Computed values

Formula & Symmetry & System & Functional & Calculated band gap [eV] \\
\hline
(010)-oriented ordered In$_{0.4}$Al$_{0.6}$As surface & Cm & 8.3 Å film & DFT-r2SCAN & 1.51 \\
ordered Sr$_{0.5}$Ca$_{0.5}$Te$_{2}$ & P4/nbm & - & DFT-HSE06 & 0.78 \\
KBaSb (potassium barium antimonide) & F$\bar{4}$3m & - & DFT-PBEsol & 1.17 \\
W5Mo4 & I4/mmm & (110) surface, 13.3 Å film & HSEsol & 0.00 \\